gamma-CuTi-type AgTi (strained +3.6% in shear between [100] and [001]) was studied in revTPSS, where its density of electronic states g(E) within roughly 0.2 eV on either side of the Fermi level equals 0.449 states/eV per atom, its average electron speed at the Fermi level equals 3.930 10⁵ m/s, its energy relative to the unstrained structure equals 5.088 meV/atom and its shear component of the stress tensor equals 2.685 GPa.
Within HSE06, Sn3Ge2Pb [I-4m2] is found to have a density of electronic states g(E) within roughly 0.2 eV on either side of the Fermi level of 0.047 states/eV per atom.
Within MS2, HfCuZn4 [P6/mmm] is found to have a density of electronic states g(E) within roughly 0.2 eV on either side of the Fermi level of 0.388 states/eV per atom.
Ba2O4Ta [I4/mmm] (at 4 GPa) was studied in r2SCAN, where its density of electronic states g(E) within roughly 0.2 eV on either side of the Fermi level equals 0.290 states/eV per atom.